DFT results

1. NaTlCu2F8 (I422, no. 97): DFT (r2SCAN) ab-plane effective electron mass 15 mₑ, effective electron mass in the c direction 8.8 mₑ
2. C15H15Hf (P6_3/m, no. 176): r²SCAN+rVV10 ab-plane effective electron mass 3.9 mₑ, effective electron mass in the c direction 7.7 mₑ
3. BaCe2CuSe5 (I4/mcm, no. 140): r²SCAN+rVV10 ab-plane effective electron mass 12 mₑ, effective electron mass in the c direction 16 mₑ
4. Ba3Zn2(BO3)3F (Pnma): DFT (r2SCAN) effective electron mass in the c direction 0.45 mₑ, me*[100] 0.57 mₑ, b-axis electron effective mass 0.59 mₑ
5. BiBO3 (P2/c, no. 13): DFT (r2SCAN) conduction-band effective mass at 3° from the normal to the (001) plane 0.74 mₑ, b-axis electron effective mass 1.3 mₑ, effective mass mn* for electrons 3° away from the a axis 1.4 mₑ
6. FeIn2Cl8 (C2/m): r²SCAN+U+rVV10 conduction-band effective mass at 4° from the normal to the (001) plane 0.63 mₑ, b-axis electron effective mass 0.82 mₑ, effective mass mn* for electrons 4° away from the a axis 0.85 mₑ
7. K3TlCo2F9 (P-3m1): r²SCAN+U ab-plane effective electron mass 0.56 mₑ, effective electron mass in the c direction 6.5 mₑ
8. Na4CeTb3S8 (R-3m, no. 166): DFT (r2SCAN) ab-plane effective electron mass 0.62 mₑ, effective electron mass in the c direction 0.82 mₑ